{"compound": "ordered Mg₀.₂₅Cd₀.₂₅Zn₀.₅Se", "space_group": "I-42m", "system": "Agᵢ defect", "method": "r2SCAN+rVV10", "remark": "may include the filling of a band", "binding energy of one added Ag atom [eV]": -2.50}
{"compound": "Ga₅Gd₃O₁₂ garnet", "system": "Agᵢ defect", "method": "r2SCAN", "remark": "may include the filling of a band, with the framework broken", "binding energy of one added Ag atom [eV]": -6.15}